Calculated properties

Q: What does r2SCAN+U give for CuMg2Nb2O8 [C2/c]?
A: The saturation magnetic polarisation Js is 0.081 T.

Task: estimate the r2SCAN result for AlNi2Y6 [Immm].
Answer: CIELAB lightness L* 78, a* value 2, CIELAB yellow-blue coordinate b* 3 and CIELAB chroma C* 4

Task: estimate the HSE06 result for SiC6N4H8F6 [Cmmm].
Answer: theoretical lowest direct bandgap 4.52 eV and theoretical SOC-corrected band gap 4.52 eV

Task: estimate the r2SCAN+rVV10 result for CeAgKBr6 [P-31c].
Answer: Vzz at the Br nucleus -9.03 ×10²¹ V/m², EFG asymmetry parameter η at the Br site 0.16, magnitude of CQ(Br) 67.4 MHz and highest NQR transition frequency for Br 33.8 MHz

Task: estimate the r2SCAN result for Ta2Al2Sr4Li2ON8 [P21/c].
Answer: elastic constant C46 -1.4 GPa

Task: estimate the r2SCAN result for FeMn5V6 [Immm].
Answer: worst-axis resistivity scaling figure of merit ρ0 × λ 12.6 ×10⁻¹⁶ Ω m² and transport spin polarization Pt 56 %

Q: What does r2SCAN give for Ni5PtAl6 [Cmmm]?
A: The Ni 3d PDOS at EF (states/eV/Ni atom) is 0.46, the Pt 5d PDOS at EF (states/eV/Pt atom) is 0.24 and the Al 3p PDOS at EF (states/eV/Al atom) is 0.23.

Task: estimate the r2SCAN result for HfCo4Au [F-43m].
Answer: real part of the dielectric function at 633 nm -3.2 and imaginary dielectric function ε2(633 nm) 18